{"formula": "La5YC3Se3", "sg": "Cm", "xc": "HSEsol", "calculated bandgap energy [eV]": 0.65}
{"formula": "Al7 Hg2 In1 Sb8 Te2", "sg": "Pm, monoclinic", "xc": "DFT (r2SCAN)", "mean atomic volume [Å3/atom]": 31.1}
{"formula": "As2 Ga3 Sb1", "sg": "P-4m2, tetragonal", "case": "Sb_As^{0} (site 3 of 3), 24-atom simulation cell", "xc": "hybrid DFT (HSE06)", "calculated largest energy gap near the Fermi level [eV]": 0.820, "calculated energy gap between occupied and unoccupied states [eV]": 0.820}
{"formula": "NaPSe3", "sg": "P-1", "case": "(100) surface, 11.8 Å film", "xc": "hybrid DFT (HSE06)", "E_vac − E_CBM [eV]": 3.92}
{"formula": "Mg3 Ru2 Y4(110) surface", "sg": "P2/m, monoclinic", "case": "slab thickness = 6.8 Å", "xc": "SG4", "density of states within about 0.2 eV of the Fermi energy [states/eV per atom]": 0.753}
{"formula": "L12 Ni3Ge", "case": "Co_Ge, sublattice concentration 1/8", "xc": "DFT (r2SCAN)", "cell parameter a [Å]": 3.529, "average nearest-neighbor distance at the 12-coordinate dopant site [Å]": 2.478, "relative change in volume per atom [%]": -0.317}
{"formula": "Al2 As5 Ga6 P3", "sg": "Pm, monoclinic", "case": "As_Al^{0} (site 1 of 2), 32-atom supercell, elemental reference states", "xc": "DFT (LDA)", "remark": "doubtful: it includes the strain energy of another functional's geometry", "formation energy [eV]": 2.51}
{"formula": "Ni1 Ru3 Sc2", "sg": "R-3m, rhombohedral", "xc": "DFT (PBEsol)", "density of states within about 0.4 eV of the Fermi energy [states/eV per atom]": 0.841}
{"formula": "La6 Pt1 S2 Se3", "sg": "P-1, triclinic", "case": "Vac_La^{0} (next to 2 Pt, 1 S and 3 Se), 36-atom supercell, elemental reference states", "xc": "DFT (r2SCAN)", "formation energy [eV]": 3.18}
{"formula": "Ge3 Pt6 Si1", "sg": "C2/m, monoclinic", "xc": "DFT (LDA)", "density of states within about 0.4 eV of the Fermi energy [states/eV per atom]": 0.363}
{"formula": "Mn1 Ta1 Ti2", "sg": "P4/mmm, tetragonal", "xc": "DFT (r2SCAN)", "mean atomic volume [Å3/atom]": 15.3}
{"formula": "TaNbMoRh", "sg": "F-43m", "case": "Ir substituting for Rh, 1 in 8", "xc": "hybrid DFT (HSE06)", "remark": "doubtful: it includes the strain energy of another functional's geometry", "substitutional energy [eV]": -0.41}
{"formula": "Co4 Sb2 Sc1", "sg": "P4_2/mnm, tetragonal", "case": "Nb_Sc, sublattice concentration 1/4", "xc": "DFT (PBEsol)", "density of states within about 0.4 eV of the Fermi energy [states/eV per atom]": 1.245, "spin polarisation in the vicinity of the Fermi level [%]": -21.42, "net spin magnetisation per cell [μB]": 10.4, "largest atomic spin magnetic moment [μB]": 0.698}
{"formula": "MnP-type IrSi", "sg": "Pnma", "case": "(110) surface, 9.8 Å film", "xc": "SOGGA", "remark": "doubtful: it includes the strain energy of another functional's geometry", "γ_surf [J m-2]": 2.49}
{"formula": "Pt2AuAg8", "sg": "C2/m", "case": "(100) surface, 21.0 Å film", "xc": "r²SCAN+rVV10", "E_vac − EF [eV]": 4.95}
{"formula": "YPo", "sg": "Fm-3m", "case": "(001) surface, 6.2 Å film", "xc": "hybrid DFT (HSE06)", "remark": "doubtful: it includes the strain energy of another functional's geometry", "γ_surf [J m-2]": 0.11}
{"formula": "Ba2 In1 O1 Sr1", "sg": "P4/mmm, tetragonal", "case": "Vac_Ba^{0}, 40-atom simulation cell", "xc": "DFT (PBEsol)", "density of states within about 0.4 eV of the Fermi energy [states/eV per atom]": 0.674}
{"formula": "Ag1 Ta7", "sg": "Im-3m, cubic", "xc": "DFT (r2SCAN)", "mass density [g/cc]": 16.00, "⟨dNN⟩ [Å]": 2.850, "cell parameter a [Å]": 6.583, "mean nearest-neighbour (NN) distance of tantalum for a coordination number of 8 [Å]": 2.850, "mean nearest-neighbour (NN) distance of silver for a coordination number of 8 [Å]": 2.850}
{"formula": "L12 VIr3", "xc": "vdW-DF-cx", "density of states within about 0.4 eV of the Fermi energy [states/eV per atom]": 0.641}
{"formula": "Cu1 Na1 Te3 Zr1(100) surface", "sg": "Pnma, orthorhombic", "case": "slab thickness = 22.1 Å", "xc": "SCAN+rVV10", "remark": "doubtful: it includes the strain energy of another functional's geometry", "γ_surf [J m-2]": 0.29}
{"formula": "PuBr3", "sg": "Cmcm", "case": "neutral Br-on-Pu antisite, 24-atom cell, Br-rich", "xc": "rVV10", "formation energy [eV]": -1.00}
{"formula": "Ba1 Ga6 Zn2", "sg": "P4/mmm, tetragonal", "case": "Li_Ga (10-fold site), sublattice concentration 1/24", "xc": "DFT (LDA)", "density of states within about 0.4 eV of the Fermi energy [states/eV per atom]": 0.328}
{"formula": "RuNiCu2Al4", "sg": "Amm2", "case": "Si substituting for Al (site 1 of 2), 1 in 16", "xc": "optB88-vdW", "density of states within about 0.4 eV of the Fermi energy [states/eV per atom]": 0.324}
{"formula": "Hf3 S8 Ti1", "sg": "R-3m, rhombohedral", "case": "Nb_Hf, sublattice concentration 1/12", "xc": "HSE06+D3(BJ)", "calculated largest energy gap near the Fermi level [eV]": 0.844, "calculated energy gap between occupied and unoccupied states [eV]": 0.000}